[rev-vdW-DF2] CH3CH2O on the (110) surface of molybdenum precovered with 1.7 C6H6 species per nm², lateral cell area: 1.75 nm²: Bader net charge Q_ads = -0.65 e, adsorption-induced work function change = -0.19 eV, upper end of the adsorbate's harmonic vibrational spectrum = 3006 1/cm
[rev-vdW-DF2] atomic Cl adsorbed on Si-terminated tetragonal WSi2(112) precovered with 12.1 F per nm², 1.24 nm² cell (remark: the surface itself rearranges; the layer rearranges into a higher form than its reference, and a lower one may exist; the layer has a lower arrangement that the search missed; the search may have missed a lower arrangement of the layer; may include a further rebuilding of the surface): Bader net charge Q_ads = -0.68 e, adsorption-induced work function change = -0.10 eV, upper end of the adsorbate's harmonic vibrational spectrum = 347 1/cm
[r2SCAN+rVV10] SiMe3Cl adsorbed on graphite(0001), adsorbed as the whole molecule, 0.77 per square nanometre: sum of the net atomic Bader charges over the adsorbate = 0.00 e, work function change upon adsorption = -0.23 eV
[r2SCAN+rVV10] adsorption of MoO2Cl2 on GaAs(100)-(2×2) with As–As dimers, each bonded to one H, adsorbed as the whole molecule, 0.78 per square nanometre: sum of the net atomic Bader charges over the adsorbate = -0.39 e, adsorbate-induced shift of the vacuum level = 0.89 eV
[rev-vdW-DF2] NH adsorbed on the Al(CH3)-precovered (7.5 nm⁻²), Al/Ni-terminated NiAl(110) surface, lateral cell area: 0.94 nm² (remark: an adsorbed state may be short-lived): Bader net charge Q_ads = -1.28 e, adsorption-induced work function change = -0.16 eV, upper end of the adsorbate's harmonic vibrational spectrum = 3351 1/cm
[rev-vdW-DF2] AlH(CH3)2 adsorbed on Al/Co-terminated CoAl(110) precovered with 6.6 CO per nm², 0.91 nm² cell: Bader net charge Q_ads = 0.27 e, adsorption-induced work function change = -0.17 eV, upper end of the adsorbate's harmonic vibrational spectrum = 3084 1/cm
[rev-vdW-DF2] atomic N adsorbed on Al/Cu-terminated θ-CuAl2(101) (remark: the surface itself rearranges): Bader net charge Q_ads = -2.45 e, Δφ on adsorption at 1.41 nm² per adsorbate = -0.05 eV, upper end of the adsorbate's harmonic vibrational spectrum = 570 1/cm
[rev-vdW-DF2] Rh(cod)Cp adsorbed on Rh(211) precovered with 7.9 NH per nm², 1.78 nm² cell, cod: 1,5-cyclooctadiene: Bader net charge Q_ads = -0.06 e, adsorption-induced work function change = -0.08 eV, upper end of the adsorbate's harmonic vibrational spectrum = 3150 1/cm